Simulation summary

* monoclinic Ti2Ag2Sc2Se7S in Cm: HSE06 (remark: doubtful: it includes the strain energy of another functional's geometry) E_mix (ref. ScAgTiS4 and ScAgTiSe4, both Imma) 4.688 meV atom⁻¹